Computed values

crystal & symmetry & case & theory & remark & result \\
\hline
La$_2$PdZn & P2$_1$/m & - & PBEsol & - & bulk modulus 51 GPa \\
Ag$_2$CdSnTe$_3$Se & Cm & - & mBJ & - & mean electron effective mass 0.11 m_e \\
BaCa2Mg2In2 & R-3m & (11-20) surface, 10.2 Å film & HSE06 & - & density of states within about 0.2 eV of the Fermi level 0.398 states/eV per atom \\
Mn$_3$Co & Fm-3m & - & PET-OMat-S (machine-learned potential) & - & longitudinal speed of sound in a polycrystal 4.837 km/s; transverse speed of sound in a polycrystal 2.804 km/s; elastic Debye temperature 406.0 K \\
Cd$_2$HgS$_3$ & P3m1 & - & PBE0@PBE & - & calculated band gap 2.0 eV \\
Ti$_3$Ru$_8$Al$_5$ & I4mm & neutral ruthenium vacancy (site 4 of 4), 32-atom supercell, referenced to the pure elements & PET-OMat-S (machine-learned potential) & - & formation energy 1.9 eV \\
Cu$_4$Zn$_2$Sn$_2$TeS$_5$Se$_2$ & P1 & distant dopant pair & r2SCAN+D3(BJ)-ATM & - & calculated widest gap near the Fermi level 0.360 eV; calculated gap between filled and empty levels 0.360 eV \\
IrGeP & Pmn21 & neutral Ge-on-Ir antisite, 24-atom cell, from the pure elements & LDA & doubtful: it includes the strain energy of another functional's geometry & formation energy 3.2 eV \\